{"formula": "tetragonal Sr2RhGaN", "sg": "P4/mmm", "xc": "SevenNet-l3i5 (machine-learned potential)", "incompressibility [GPa]": 67}
{"formula": "ZnTl2Se4", "sg": "P-42m", "xc": "PBEsol", "incompressibility [GPa]": 34}
{"formula": "tetragonal RbKCaH4", "sg": "I4mm", "xc": "SevenNet-l3i5 (machine-learned potential)", "incompressibility [GPa]": 19}
{"formula": "BaBTe3", "sg": "P1", "xc": "PBEsol", "incompressibility [GPa]": 21}
{"formula": "orthorhombic K2AuP", "sg": "Cmcm", "xc": "PBEsol", "incompressibility [GPa]": 25}
{"formula": "tetragonal MgMo2Rh3", "sg": "P4/mmm", "xc": "SevenNet-l3i5 (machine-learned potential)", "incompressibility [GPa]": 168}
{"formula": "BaAuCu", "sg": "P-6m2", "xc": "PET-OMat-S (machine-learned potential)", "incompressibility [GPa]": 44}
{"formula": "NbSi4C5", "sg": "I-4m2", "xc": "PET-OMAD-S (machine-learned potential)", "incompressibility [GPa]": 206}
{"formula": "trigonal Ru3IrNi2", "sg": "P3m1", "xc": "r²SCAN", "incompressibility [GPa]": 297}
{"formula": "orthorhombic Zr3MoCN3", "sg": "Amm2", "xc": "PBEsol", "incompressibility [GPa]": 271}
{"formula": "tetragonal Sr2CuCoSi2", "sg": "P-4m2", "xc": "PBEsol", "incompressibility [GPa]": 28}
{"formula": "cubic CdRhNiHg", "sg": "F-43m", "xc": "HISS", "incompressibility [GPa]": 148}
{"formula": "orthorhombic TaNb3N4", "sg": "Cmm2", "xc": "PBEsol", "incompressibility [GPa]": 344}
{"formula": "trigonal In7Pb2", "sg": "P-31m", "xc": "HSE06", "incompressibility [GPa]": 41}
{"formula": "orthorhombic BeZnCd2SeTe3", "sg": "Amm2", "xc": "MACE-MPA-0+D3(BJ) (machine-learned potential)", "incompressibility [GPa]": 52}
{"formula": "VPt5", "sg": "Cmmm", "xc": "SevenNet-0 (machine-learned potential)", "incompressibility [GPa]": 228}
{"formula": "rhombohedral AuRhO2", "sg": "R-3m", "xc": "PET-OMAD-S (machine-learned potential)", "incompressibility [GPa]": 183}
{"formula": "tetragonal Hf2Ni2AlSb", "sg": "I-42d", "xc": "HISS", "incompressibility [GPa]": 146}
{"formula": "orthorhombic Ca6PtAg", "sg": "Amm2", "xc": "PBEsol", "incompressibility [GPa]": 27}
{"formula": "tetragonal Zr5Cd", "sg": "P4/mmm", "xc": "PET-MAD-S 1.6 (machine-learned potential)", "incompressibility [GPa]": 75}
{"formula": "trigonal CsCaLaI6", "sg": "P312", "xc": "PET-MAD-S 1.6 (machine-learned potential)", "incompressibility [GPa]": 8}
{"formula": "tetragonal TaVSi2P2", "sg": "P4mm", "xc": "PBEsol", "incompressibility [GPa]": 183}
{"formula": "tetragonal Rb2Sc2F4BrCl3", "sg": "I4mm", "xc": "HSE06", "incompressibility [GPa]": 42}
{"formula": "orthorhombic PbSn3Te4", "sg": "Cmmm", "xc": "LDA", "incompressibility [GPa]": 49}
{"formula": "hexagonal Ca2Al3Ge", "sg": "P-6m2", "xc": "SevenNet-0 (machine-learned potential)", "remark": "doubtful: it relaxed to a cell whose proportions differ from the given one's by over 8%", "incompressibility [GPa]": 38}
{"formula": "monoclinic Zr4Te3Se", "sg": "C2", "xc": "SG4", "incompressibility [GPa]": 114}
{"formula": "Sc2HfO4", "sg": "Cmmm", "xc": "PBEsol", "incompressibility [GPa]": 135}
{"formula": "Sr2PtZn3", "sg": "R-3m", "xc": "MACE-MPA-0 (machine-learned potential)", "incompressibility [GPa]": 52}
{"formula": "rhombohedral Sc2In2YN5", "sg": "R3m", "xc": "PET-OMAD-S+D3(BJ) (machine-learned potential)", "incompressibility [GPa]": 187}
{"formula": "tetragonal Ti2Co3NiAl6", "sg": "I4mm", "xc": "PBEsol", "incompressibility [GPa]": 156}
{"formula": "hexagonal RbCdP", "sg": "P-6m2", "xc": "PBEsol", "incompressibility [GPa]": 32}
{"formula": "Mn3NiN", "sg": "P-4m2", "xc": "MACE-MPA-0 (machine-learned potential)", "remark": "doubtful", "incompressibility [GPa]": 108}